diamond(100)-2×1 with two H per surface dimer, one on each atom, etch step (*C)CH3 + H(g) → *C• + CH4(g) (H• breaking the last C-C back bond; once the site has reacted with 2 H2), in-plane supercell area: 1.01 nm2 by HSE06-D3(BJ)//r2SCAN+rVV10 (remark: not checked against measurements) => ΔE_ads before reaction (negative if bound) -0.02 eV, net reaction energy including product desorption, relative to the separated reactants -3.74 eV, reaction energy to the adsorbed products, referenced to the separated reactants, excluding desorption -3.90 eV, desorption energy of the product molecule 0.16 eV
Ge(111) surface with each topmost Ge atom bonded to one H atom, etch step (*Ge)GeH2F + HCl(g) → *GeH + GeH2ClF(g) (HCl breaking the last Ge-Ge back bond), lateral cell size: 1.25 nm² by HSE06-D3(BJ)//r2SCAN+rVV10 with a CCSD(T) cluster correction (remark: not checked against measurements) => ΔE_ads prior to reaction (< 0 when bound) -0.30 eV, energy of the separated products relative to the separated reactants -0.05 eV, E(adsorbed products) − E(separated reactants) -0.30 eV, desorption energy E_des of the volatile product 0.25 eV
α-cristobalite SiO₂(101) with 4.9 single Si-OH groups per nm², reaction O-Ni(dmap)* + H2O → O-Ni(OH)* + Hdmap (co-reactant's ligand exchange; following O-H* + Ni(dmap)2 → O-Ni(dmap)* + Hdmap; the grafted Ni is bonded to one O of the surface; dmap = 1-dimethylamino-2-propoxo), 1.63 nm² simulation cell by ωB97M-V//r2SCAN+rVV10 (remark: not checked against measurements; the reference surface isn't in its lowest form; the reference surface relaxed to a lower form) => adsorption energy of the reactant before it reacts (negative values mean binding) -0.76 eV, overall reaction energy, from separated reactants to separated products 1.24 eV, reaction energy to the adsorbed product state, referenced to the separated reactants, before desorption -0.36 eV, desorption energy E_des (gaseous product) 1.60 eV
GaF3(01-12) at its fivefold site, ligand transfer F* + BCl3 → Cl* + BFCl2, which hands Cl to a top Ga atom (originally bonded to 5 F; already with 1 Cl in place of as many F), 2.01 nm² cell by r2SCAN+rVV10 (remark: not checked against measurements) => ΔE_ads before reaction (negative if bound) -1.21 eV
β-Si₃N₄(0001) (NH₂: 6.0/nm², NH: 6.0/nm²), reaction N-TaCl4* + N2H4 → N-TaCl3(NHNH2)* + HCl (co-reactant's ligand exchange; following N-H* + TaCl5 → N-TaCl4* + HCl; the grafted Ta is bonded to one N of the surface; one surface proton has also moved), computational cell spanning 1.50 nm^2 by RPBE//r2SCAN+rVV10 (remark: not checked against measurements) => ΔE_ads of the pre-reaction complex (negative when bound) -0.37 eV, ΔE_rxn (separated reactants → separated products, best site found) 0.64 eV
4H-SiC(0001) fully OH-covered, one OH per top Si atom, reaction O-H* + InMe3 → O-InMe2* + CH4 (first ligand exchange), computational cell spanning 0.98 nm^2 by HSE06-D3(BJ)//r2SCAN+rVV10 with a CCSD(T) cluster correction (remark: not checked against measurements; on the hexagonally stacked one of this polytype's two terraces) => ΔE_ads of the pre-reaction complex (negative when bound) -0.71 eV, energy of the separated products relative to the separated reactants -1.80 eV, ΔE_rxn from separated reactants to products still adsorbed on the surface -1.99 eV, desorption energy of the gaseous byproduct 0.19 eV
bare anatase TiO₂(101) surface, etch step NF3(g) → F (on 1 Ti) + F (on 2 Ti) + NF (on 1 O), which frees NOF, with the surface's Ti-O and Ti-O parted (NF3 breaking its N-F bond), in-plane supercell area: 1.16 nm2 by ωB97M-V//r2SCAN+rVV10 (remark: not checked against measurements) => ΔE_ads before reaction (negative if bound) -0.43 eV, energy of the product relative to the separated reactants -3.88 eV
(0001)-oriented α-Al₂O₃ with a hydroxylated surface, 15.3 bridge-bonded OH per nm², reaction O-H* + Ir(acac)3 → O-Ir(acac)2* + Hacac (first ligand exchange), 1.37 nm² simulation cell by RPBE//r2SCAN+rVV10 (remark: not checked against measurements; a bond of the adsorbed molecule has already changed; a structure isn't fully relaxed) => adsorption energy of the reactant before it reacts (negative values mean binding) 2.15 eV